Crystal & Space group & Theory & Formation energy [eV per atom] \\
\hline
LaIrSi3 & I4mm & r²SCAN & -0.89 \\